First-principles data

Crystal  Symmetry  Case  Theory  Remark  On-site force constant of As (softest direction) [eV/Å²]  On-site force constant of As (intermediate direction) [eV/Å²]  On-site force constant of As (stiffest direction) [eV/Å²]
zinc-blende boron phosphide  F-43m, cubic  arsenic interstitial (As_i), charge state +1  hybrid DFT (HSE06)  from a small supercell, whose images affect the defect strongly  11.1  15.2  36.0
monoclinic HfO2  P21/c  As on O's site, threefold O site, charge +1, As relaxed off the site, like an interstitial beside a vacancy  DFT (PBEsol)  -  8.3  11.2  24.6
wurtzite beryllium oxide  P6_3mc, hexagonal  arsenic interstitial (As_i), charge state +3  DFT (r2SCAN)  -  27.3  28.6  37.6